Computed values

compound  symmetry  system  theory  WF [eV]
Ti2NbC2  C2/c  (10-1) surface, ending in Ti2NbC2 over Ti2NbC2  r²SCAN  3.8